rev-vdW-DF2//r2SCAN+rVV10 predicts that tetrakis(dimethylamido)hafnium adsorbed on a full inhibitor layer of benzaldehyde (bound by benzaldehyde → C7H5O* + ½ H2; 2.5 per nm²), less one molecule per cell, on bare Ru(0001) (1.57 nm² cell) (remark: not checked against measurements; the inhibitors move aside, over an unknown barrier) has an adsorption energy of the intact molecule, negative when bound of -0.69 eV.
r2SCAN+rVV10 gives tetrakis(tert-butoxo)hafnium adsorbed on a full inhibitor layer of butanal (bound by butanal → C4H8O*; 0.9 per nm²) on non-crystalline Si3N4 with 4.3 surface NH2 and 4.3 surface NH per square nanometer (slab cell with a surface area of 1.16 nm²) (remark: not checked against measurements; crowded by its periodic images; one patch of a glass that a learned potential made; the slab has a lower form) an adsorption energy of the intact molecule, negative when bound of -1.42 eV.
rev-vdW-DF2//r2SCAN+rVV10 gives MoCl5 adsorbed on a full inhibitor layer of acetylacetone (enol) (bound by Hacac → C5H7O2* + ½ H2; 3.4 per nm²) on bare TiN(100) (1.78 nm² cell) (remark: not checked against measurements; the adsorbed precursor is ionized, so this holds only at about one per cell) an adsorption energy of the intact molecule, negative when bound of -1.88 eV.
r2SCAN+rVV10 gives MoOCl4 adsorbed on a full inhibitor layer of bis(dimethylamino)dimethylsilane (bound by SiMe2(NMe2)2 → SiC4H12N* + C2H6N*; 1.3 per nm²), less one molecule per cell, on bare W(110) slab (slab cell with a surface area of 1.48 nm²) (remark: not checked against measurements) an adsorption energy of the intact molecule, negative when bound of -6.07 eV.
optB88-vdW//r2SCAN+rVV10 predicts that bis(ethylcyclopentadienyl)ruthenium adsorbed on a full inhibitor layer of (dimethylamino)dimethyl(octyl)silane (bound by SiMe2(nOct)(NMe2) + H* → SiC10H23* + C2H7N; 0.7 per nm²) on methyl-functionalized amorphous SiO2 (model of SiOCH) with 2.8 Si-CH3/nm² and 1.4 OH/nm² (slab cell with a surface area of 1.45 nm²) (remark: not checked against measurements; one patch of a glass that a learned potential made; the slab may have a lower form) has an adsorption energy of the intact molecule, negative when bound of -0.93 eV.
r2SCAN+rVV10 predicts that diethylzinc adsorbed on a full inhibitor layer of (dimethylamino)trimethylsilane (bound by SiMe3(NMe2) → SiC5H14N* + ½ H2; 2.0 per nm²), less one molecule per cell, on bare Mo(110) slab (slab cell with a surface area of 1.54 nm²) (remark: not checked against measurements) has an adsorption energy of the intact molecule, negative when bound of -2.04 eV.
rev-vdW-DF2//r2SCAN+rVV10 predicts that trihydrido(trimethylamine)aluminium adsorbed on bare Cu(111) slab (slab cell with a surface area of 0.88 nm²) (remark: this method missed its lab check on desorption) has an adsorption energy of the intact molecule, negative when bound of -1.48 eV.
ωB97M-V//r2SCAN+rVV10 predicts that H2 adsorbed on a full inhibitor layer of butylphosphonic acid (bound by BuPO3H2 + OH* → PC4H10O3* + H2O; 5.4 per nm²) on a-Al2O3 with an OH site density of 7.2 sites/nm² (slab cell with a surface area of 1.11 nm²) (remark: r2SCAN+rVV10 missed its lab check on layers' densities and losses; one patch of a glass that a learned potential made; the reference surface relaxed to a lower form; the slab has a lower form) has an adsorption energy of the intact molecule, negative when bound of -0.08 eV.
HSE06-D3(BJ)//r2SCAN+rVV10 gives (cyclopentadienyl)tris(dimethylamido)hafnium adsorbed on a full inhibitor layer of isopropanol (bound by iPrOH + OH* → C3H7O* + H2O; 5.0 per nm²) on a-HfO2 with an OH site density of 6.7 sites/nm² (slab cell with a surface area of 1.19 nm²) (remark: not checked against measurements; one patch of a glass that a learned potential made) an adsorption energy of the intact molecule, negative when bound of -0.81 eV.
ωB97M-V//r2SCAN+rVV10 predicts that H2O adsorbed on a full inhibitor layer of butanal (bound by butanal + H* → C4H9O*; 3.0 per nm²) on hydroxylated monoclinic ZrO2(-111) with 4.5 bridging OH nm⁻² (slab cell with a surface area of 1.33 nm²) (remark: r2SCAN+rVV10 missed its lab check on layers' densities and losses) has an adsorption energy of the intact molecule, negative when bound of -1.32 eV.